Calculated properties

[r2SCAN shifted to the HSE06 gap] GeNa8P4 (No. 227): direct absorption at 589 nm = 5.7 per μm, efficiency of an ideal solar cell 0.5 μm thick by direct absorption = 28.7 %
[r2SCAN shifted to the HSE06 gap] LiTiCoSi (F-43m): direct absorption at 589 nm = 0.00 per μm, efficiency of an ideal solar cell 0.5 μm thick by direct absorption = 11.2 %
[r2SCAN shifted to the HSE06 gap] O6OsRa2 (No. 225): direct absorption at 589 nm = 0.00 per μm, efficiency of an ideal solar cell 0.5 μm thick by direct absorption = 10.5 %
[r2SCAN shifted to the HSE06 gap] AlFeIrTi (No. 216): direct absorption at 589 nm = 13 per μm, efficiency of an ideal solar cell 0.5 μm thick by direct absorption = 25.3 %
[r2SCAN shifted to the HSE06 gap] AmCeO6Ra2 (No. 225): direct absorption at 589 nm = 0.00 per μm, efficiency of an ideal solar cell 0.5 μm thick by direct absorption = 2.1 %
[r2SCAN shifted to the HSE06 gap] CuInIrNb (No. 216): direct absorption at 589 nm = 86 per μm, efficiency of an ideal solar cell 0.5 μm thick by direct absorption = 11.6 %
[r2SCAN+U shifted to the HSE06 gap] Cr4Cu3LaO12 (No. 204): direct absorption at 589 nm = 34 per μm, efficiency of an ideal solar cell 0.5 μm thick by direct absorption = 25.6 %
[r2SCAN+rVV10 shifted to the HSE06 gap] SiAs4Se8 (F-43m): direct absorption at 589 nm = 20 per μm, efficiency of an ideal solar cell 0.5 μm thick by direct absorption = 13.7 %
[r2SCAN shifted to the HSE06 gap] HoPtSb (F-43m): direct absorption at 589 nm = 25 per μm, efficiency of an ideal solar cell 0.5 μm thick by direct absorption = 23.0 %
[r2SCAN+U shifted to the HSE06 gap] cubic cerium sesquioxide: direct absorption at 589 nm = 0.00 per μm, efficiency of an ideal solar cell 0.5 μm thick by direct absorption = 8.8 %
[r2SCAN shifted to the HSE06 gap] Ba2CdAmO6 (Fm-3m): direct absorption at 589 nm = 0.00 per μm, efficiency of an ideal solar cell 0.5 μm thick by direct absorption = 4.7 %
[r2SCAN shifted to the HSE06 gap] Ag3AsS4 (P-43n): direct absorption at 589 nm = 0.88 per μm, efficiency of an ideal solar cell 0.5 μm thick by direct absorption = 19.2 %
[r2SCAN shifted to the HSE06 gap] Cu6MnSe8Ta (No. 216): direct absorption at 589 nm = 8.3 per μm, efficiency of an ideal solar cell 0.5 μm thick by direct absorption = 15.9 %
[r2SCAN+rVV10 shifted to the HSE06 gap] Ba3BiI3 (No. 221): direct absorption at 589 nm = 13 per μm, efficiency of an ideal solar cell 0.5 μm thick by direct absorption = 32.8 %
[r2SCAN shifted to the HSE06 gap] Li6RuH8 (Fm-3m): direct absorption at 589 nm = 0.00 per μm, efficiency of an ideal solar cell 0.5 μm thick by direct absorption = 3.6 %
[r2SCAN shifted to the HSE06 gap] CaCd3O4 (No. 221): direct absorption at 589 nm = 0.00 per μm, efficiency of an ideal solar cell 0.5 μm thick by direct absorption = 5.6 %
[r2SCAN+rVV10 shifted to the HSE06 gap] PbRb4S12U3 (No. 229): direct absorption at 589 nm = 31 per μm, efficiency of an ideal solar cell 0.5 μm thick by direct absorption = 32.9 %
[r2SCAN+rVV10 shifted to the HSE06 gap] K3SbTe3 (No. 198): direct absorption at 589 nm = 0.00 per μm, efficiency of an ideal solar cell 0.5 μm thick by direct absorption = 14.3 %
[r2SCAN+rVV10 shifted to the HSE06 gap] AmCs2I6Li (No. 225): direct absorption at 589 nm = 9.7 per μm, efficiency of an ideal solar cell 0.5 μm thick by direct absorption = 26.2 %
[r2SCAN+rVV10 shifted to the HSE06 gap] SeTe3Zn4 (No. 215): direct absorption at 589 nm = 0.65 per μm, efficiency of an ideal solar cell 0.5 μm thick by direct absorption = 19.2 %
[r2SCAN shifted to the HSE06 gap] K4O12Pu3Zr (No. 229): direct absorption at 589 nm = 0.00 per μm, efficiency of an ideal solar cell 0.5 μm thick by direct absorption = 7.4 %
[r2SCAN shifted to the HSE06 gap] CsHg4I (No. 216): direct absorption at 589 nm = 9.8 per μm, efficiency of an ideal solar cell 0.5 μm thick by direct absorption = 21.8 %
[r2SCAN shifted to the HSE06 gap] CdO (cadmium(II) oxide) (No. 223): direct absorption at 589 nm = 10 per μm, efficiency of an ideal solar cell 0.5 μm thick by direct absorption = 31.0 %
[r2SCAN shifted to the HSE06 gap] Co4CuFeSe8 (No. 216): direct absorption at 589 nm = 51 per μm, efficiency of an ideal solar cell 0.5 μm thick by direct absorption = 18.8 %
[r2SCAN+rVV10 shifted to the HSE06 gap] AgBaSbSr (No. 216): direct absorption at 589 nm = 29 per μm, efficiency of an ideal solar cell 0.5 μm thick by direct absorption = 6.6 %
[r2SCAN shifted to the HSE06 gap + SOC] Bi3Ca3La (No. 198): direct absorption at 589 nm = 41 per μm, efficiency of an ideal solar cell 0.5 μm thick by direct absorption = 17.1 %
[r2SCAN shifted to the HSE06 gap] ZrCrRuAl (F-43m): direct absorption at 589 nm = 53 per μm, efficiency of an ideal solar cell 0.5 μm thick by direct absorption = 22.1 %
[r2SCAN shifted to the HSE06 gap] LiVOsGe (F-43m): direct absorption at 589 nm = 87 per μm, efficiency of an ideal solar cell 0.5 μm thick by direct absorption = 14.3 %
[r2SCAN shifted to the HSE06 gap] half-Heusler CoHfSb: direct absorption at 589 nm = 0.00 per μm, efficiency of an ideal solar cell 0.5 μm thick by direct absorption = 6.5 %
[r2SCAN shifted to the HSE06 gap] K4LiPu3O12 (Im-3m): direct absorption at 589 nm = 0.00 per μm, efficiency of an ideal solar cell 0.5 μm thick by direct absorption = 9.2 %
[r2SCAN+U shifted to the HSE06 gap] K4U3PuO12 (Im-3m): direct absorption at 589 nm = 0.00 per μm, efficiency of an ideal solar cell 0.5 μm thick by direct absorption = 0.6 %
[r2SCAN shifted to the HSE06 gap] AmBa6O8 (No. 225): direct absorption at 589 nm = 0.00 per μm, efficiency of an ideal solar cell 0.5 μm thick by direct absorption = 7.2 %